Within HSE06 hybrid DFT, Pca2₁ Hf$_{0.5}$Zr$_{0.5}$O$_2$ with 12.5% Sm on cation sites, compensated by vacancies on 3.12% of O sites (stress-free, one quasi-random Hf14Zr14Sm4O62 cell, single domain, axis 1 the long one and 3 along the polarization as counted from fluorite) (remark: not checked against measurements; the polar phase is strongly distorted) is found to have a stress-form piezoelectric constant (e31) of -0.18 C/m2, a stress-form piezoelectric constant (e32) of -0.49 C/m2, a stress-form piezoelectric constant (e15) of 0.19 C/m2 and a stress-form piezoelectric constant (e24) of 0.73 C/m2.
Within r²SCAN+rVV10, w-GaN:Sb with Sb at 4.17% of cation sites (stress-free, one quasi-random Ga46Sb2N48 cell, single domain) (remark: not checked against measurements) is found to have a stress-form piezoelectric constant (e31) of -0.36 C/m2, a stress-form piezoelectric constant (e15) of -0.26 C/m2 and an e$_{31}$,f of -0.44 C/m2.
Within r²SCAN+rVV10, wurtzite Al$_{0.75}$Sc$_{0.25}$N:Zr with 6.25% cation-site substitution and 2.08% of cation sites vacant for charge compensation ((0001) film at +3% biaxial strain, one quasi-random Al32Sc12Zr3N48 cell, single domain) (remark: not checked against measurements) is found to have a stress-form piezoelectric constant (e31) of -0.66 C/m2, a stress-form piezoelectric constant (e15) of -0.02 C/m2 and an e$_{31}$,f of -30.34 C/m2.